Simulation summary

* InP (indium phosphide), P self-interstitial (P_i), N↑ − N↓ equivalent to 0 μB at q = +1 and 1 μB at q = 0: r2SCAN offset ΔQ of the potential energy curve minima for charge states +1 and 0 15.77 amu^½ Å, peak atomic displacement for the +1/0 charge-state pair 1.28 Å
* N diffusion along the Σ11 (332)[1-10] symmetric tilt grain boundary in bcc Ta: RPBE (remark: the same calculation in r2SCAN missed its lab check) excess energy of N on a substitutional site over the most favorable N configuration there 2.03 eV, ΔE(N_i) relative to the most stable N state there 0.00 eV
* 8-formula-unit BaTiO3 perovskite supercell with 1 Sc substituted for Ti and 1 F for O, lowest in energy of the arrangements tried, relaxed to σij = 0, Cm space group: PBEsol (remark: not checked against measurements) computed energy band gap 2.17 eV
* IrF6 + Si3H8 reaction IrF6(g) + 1/2 Si3H8(g) → IrSi(s) + 1/2 SiF4(g) + 4 HF(g): optB88-vdW//rev-vdW-DF2 (remark: this method missed its lab check, putting depositions too far uphill) ΔEel for the reaction -9.77 eV, thermodynamic driving force as ΔG of reaction at 200 °C, each gas at 1 bar -11.41 eV, thermodynamic driving force as ΔG of reaction at 300 °C, each gas at 1 bar -11.78 eV, thermodynamic driving force as ΔG of reaction at 400 °C, each gas at 1 bar -12.16 eV